DFT results

Task: estimate the r2SCAN+rVV10 result for ClIrTe [No. 12].
Answer: net magnetic moment 0.0 μB/atom